Within transition-state theory on r2SCAN+rVV10 (no better than guessing on published processes), the initial uptake of SiHCl3 with no inhibitor on unpassivated Si(100) with a p(2×2) asymmetric-dimer structure compared to a-SiO2 with 4.1 OH sites per square nanometer (precursor at 10 Pa) (remark: this method missed its lab check on sticking probabilities; first steps on ideal surfaces, not a film's selectivity; one patch of a glass that a learned potential made; the slab has a lower form; this approach missed its lab check on selectivity) is found to have a log10 of the uptake-rate selectivity for bare Si over SiO2 at 400 °C of 4.4, a log10 of the uptake-rate selectivity for bare Si over SiO2 at 500 °C of 4.0 and a log10 of the uptake-rate selectivity for bare Si over SiO2 at 600 °C of 3.6.